Computed values

Calculations on the (11-20) surface of BaGaAl (P-6m2) (4.4 Å film) with HSE06 hybrid DFT (remark: doubtful) yield a density of states within about 0.2 eV of the Fermi level of 0.388 states/eV per atom.
Calculations on the (11-20) surface of Sc2In3N5 (R3m) (3.5 Å film) with r2SCAN meta-GGA yield a surface energy of 1.42 J/m2.